DFT results

At the r²SCAN + T-matrix and Boltzmann transport level, Pb_Ga in indium gallium zinc oxide [R3m, no. 160] (orientationally averaged, ordered configuration, +1 charge state, without scattering by free carriers) (remark: this method missed its lab check on dopants that give free carriers; the defect's scattering is probably a little low; the real, disordered material conducts heat much less well) shows a critical defect density n_c for a 10% loss of lattice thermal conductivity (LTC) at room temperature of 2.5e+19 cm⁻³ and a critical defect density n_c for a 50% loss of lattice thermal conductivity (LTC) at room temperature of 5.5e+20 cm⁻³.
At the harmonic transition-state theory on rev-vdW-DF2 level, the reaction Mo(CH2CHCH2)4* → Mo(CH2CHCH2)3* + CH2CHCH2* on Mo(110) precovered with 11.4 H per nm² (1.75 nm² cell) (remark: this method missed its lab check on clean surfaces' barriers; any barrier to entering the layer is left out; may be too fast, as any rise to the separated fragments isn't counted) shows a log10 of the reactive sticking probability at 300 °C, assuming no blocking by the layer of 0.0.
According to HSE06-D3(BJ) on r²SCAN+rVV10 geometries, the AbC BcA-stacked SnSSe/PtSe2 heterobilayer with SnSSe on top, ordered S-Sn-Se from the bottom (stacking sequence read from the bottom up, capital letters denote anions, lattice-matched by strain) (remark: not checked against measurements) has a potential step (top vacuum minus bottom vacuum) of 304.1 mV.
According to DFT-r2SCAN, a regular Si-O bond near the interface of SiO2 on Si0.5Ge0.5(001) strained to Si (0.8 Å into the amorphous SiO2 from interface 1, total charge 0, reaction: Si-O + H2 → Si-H + H-O) (remark: one path at one site in one model; only H's modes are counted; not checked against measurements) has a zero-point vibrational energy (ZPVE) correction to the forward barrier height, with H of 0.127 eV, a zero-point vibrational energy (ZPVE) correction to the forward barrier height, deuterium case of 0.090 eV, a zero-point energy correction to the reverse barrier for hydrogen of -0.109 eV, a ZPVE correction to the reverse reaction barrier with D of -0.077 eV, a ΔZPE of reaction for H of 0.236 eV and a ZPE(final state) − ZPE(initial state), D isotope of 0.167 eV.
At the PBEsol on HSE06 geometries level, Al-site Bi in corundum (Al2O3) (charge -1, spin 1/2, about C3 symmetry, nucleus: Al with 6 O at 1.80 to 1.99 Å, 3.92 Å from the atom with the most spin, mean of 3 alike) (remark: the isotropic part lacks core polarization) shows an isotropic ²⁷Al HFCC of 4.82 MHz and a ²⁷Al anisotropic hyperfine constant b (A∥ = a + 2b) of 0.55 MHz.
According to DFT-HSE06, a near-interface Ge vacancy, SiO2 on relaxed (001) Si0.25Ge0.75 (4.7 Å from interface 2 on the Si0.25Ge0.75 side, at a site with 3 Ge and 1 Si nearest neighbours) (remark: one site in one model; one charge is only metastable; a nearby site is lower; a lower state of another sort isn't counted; includes a wider rearrangement of the stack; the carrier is trapped on other atoms nearby; this method missed its lab check) has a vertical charge transition level above the Si0.25Ge0.75 VBM (charge +1 → 0) of -0.04 eV, a reorganisation energy released in charge state 0 after vertical charge transition from +1 of 0.30 eV and a 1D configuration coordinate offset ΔQ, charge states +1/0 of 8.9 amu^½ Å.
At the DFT-r2SCAN level, Sn on In's site at the In core of the 30° Shockley partial in InP [F-43m] (Burgers vector 1/6⟨112⟩, line along ⟨110⟩, glide plane (111), core structure: glide set, with its core atoms paired along the line, one defect per 16.7 Å of line) shows a shortest bond length of Sn at the dislocation core in the +1 charge state of 2.53 Å, a Löwdin charge on Sn at the dislocation core in charge state +1 of 0.39 e, a core-centre distance of the minimum-energy site, charge +1 of 0.8 Å and an excess Voronoi volume, in the undecorated dislocation core, of the lowest-energy site for defect charge +1 of 4.2 %.
According to r²SCAN+rVV10, the etch step (*NH)2(*O)SiF + HF(g) + NH3(g) → (*NH)2SiF2 + *OH + NH3(g) (HF breaking the Si-O back bond, with NH3 as the proton's relay; NH in place of two of the site's O neighbours) on SiO2(101) surface in the α-cristobalite phase with a silanol number of 4.9 OH/nm² (single silanols) (1.63 nm² slab model) (remark: not checked against measurements; a proton is already shared or passed in the adsorbed state) has an energy change on co-adsorbing the two unreacted molecules (negative means bound) of -1.81 eV.